Task: estimate the DFT-r2SCAN result for a neutral vacant O site in NbCsTeO6 [Ima2] (under oxygen-rich conditions).
Answer: defect formation energy 2.41 eV

Q: What does DFT-r2SCAN give for a neutral vacant O site in ZrNa2TeO6 [R3] (under oxygen-rich conditions)?
A: The defect formation energy is 3.17 eV.

Q: What does DFT-r2SCAN give for a neutral vacant N site in GaHf2N [P6_3/mmc] (under nitrogen-rich conditions)?
A: The defect formation energy is 4.60 eV.

Q: What does DFT-PBEsol give for a neutral vacant O site in MoWCu2O8 [P-1] (under oxygen-rich conditions)?
A: The defect formation energy is 1.72 eV.

Task: estimate the DFT-r2SCAN result for a neutral vacant O site in IrO2 (iridium dioxide) [P4_2/mnm] (under oxygen-rich conditions).
Answer: defect formation energy 3.74 eV

Q: What does r²SCAN+rVV10 give for a neutral vacant Sb site in LiSbTe2 [R-3m] (under antimony-rich conditions)?
A: The defect formation energy is 1.23 eV.

Q: What does r²SCAN+rVV10 give for a neutral vacant As site in As9S7 [P1] (under arsenic-rich conditions)?
A: The defect formation energy is 0.72 eV.

Task: estimate the DFT-r2SCAN result for a neutral vacant Al site in Al3GaLi4O8 [R-3m] (under aluminum-rich conditions).
Answer: defect formation energy 12.60 eV

Q: What does DFT-r2SCAN give for a neutral vacant O site in V4Mg2KSi8O24 [C2/m] (under oxygen-rich conditions)?
A: The defect formation energy is 5.55 eV.

Task: estimate the DFT-r2SCAN result for a neutral vacant Pt site in Be2Pt3Y [P6/mmm] (under platinum-rich conditions).
Answer: defect formation energy 3.08 eV

Task: estimate the r²SCAN+U result for a neutral O vacancy in K2MgNiSi2O7 [P312] (O-rich).
Answer: defect formation energy 6.34 eV

Task: estimate the DFT-r2SCAN result for a neutral vacant Sn site in eta-Sn4Au [Ccce] (under tin-rich conditions).
Answer: defect formation energy 0.27 eV

Q: What does DFT-r2SCAN give for a neutral vacant O site in Ru2Hg2O7 [Fd-3m] (under oxygen-rich conditions)?
A: The defect formation energy is 1.21 eV.

Task: estimate the DFT-r2SCAN result for a neutral vacant O site in GaMn2O6 [Pbcn] (under oxygen-rich conditions).
Answer: defect formation energy 0.80 eV

Q: What does DFT-r2SCAN give for a neutral vacant Nb site in Nb6Y6CaO18 [R-3] (under niobium-rich conditions)?
A: The defect formation energy is 3.65 eV.

Task: estimate the DFT-r2SCAN result for a neutral vacant O site in Ga6Ag5O12 [P2_1/m] (under oxygen-rich conditions).
Answer: defect formation energy 0.28 eV

Task: estimate the r²SCAN+rVV10 result for a neutral vacant Ba site in CuBa10B5N12 [C2/m] (under barium-rich conditions).
Answer: defect formation energy 1.78 eV

Task: estimate the DFT-r2SCAN result for a neutral vacant In site in InYN2 [P3m1] (under indium-rich conditions).
Answer: defect formation energy 3.92 eV

Q: What does r²SCAN+rVV10 give for a neutral vacant Pb site in PbSrS2 [P4/mmm] (under lead-rich conditions)?
A: The defect formation energy is 2.40 eV.

Task: estimate the r²SCAN+rVV10 result for a neutral vacant Ag site in FeAg2Na4Cl8 [I4/mmm] (under silver-rich conditions).
Answer: defect formation energy -0.31 eV

Task: estimate the DFT-r2SCAN result for a neutral vacant Ce site in CeK2O3 [C2/m] (under cerium-rich conditions).
Answer: defect formation energy 14.08 eV

Q: What does DFT-r2SCAN give for a neutral Ni vacancy in Co5Ni4 [I4/mmm] (Ni-rich)?
A: The defect formation energy is 1.67 eV.

Q: What does DFT-r2SCAN give for a neutral vacant O site in Ru8Ag8O27 [C222] (under oxygen-rich conditions)?
A: The defect formation energy is 0.29 eV.

Task: estimate the r²SCAN+rVV10 result for a neutral vacant Te site in Ru2TeS3 [R3] (under tellurium-rich conditions).
Answer: defect formation energy 3.24 eV